First-principles data

quartz (silicon dioxide) (P3221, No. 154), C substituting for Si complexed with Ge substituting for Si (CSi–GeSi), charge 0, C1 symmetry, local vibrational mode: the 5th highest of 5, in a phonon gap | r2SCAN (remark: its lab check passed, but had no case like this; may lie within the host's longitudinal optical band) | harmonic wavenumber ν̃ 908 1/cm | harmonic wavenumber ν̃ with the defect's carbon-12 atom replaced by carbon-13 901 1/cm
Si (silicon), substitutional Au impurity complexed with a substitutional N impurity (AuSi–NSi), charge -1, Cs symmetry, local vibrational mode: the 2nd highest of 2 | r2SCAN | harmonic wavenumber ν̃ 655 1/cm | vibrational wavenumber in the harmonic approximation using a cell with 64 sites and a single k point 631 1/cm | ν̃_harm (¹⁴N → ¹⁵N at the defect's N) 638 1/cm | harmonic vibrational frequency with silicon-30 substituted for silicon-28 at a site 1.84 Å from the defect's nitrogen atom 653 1/cm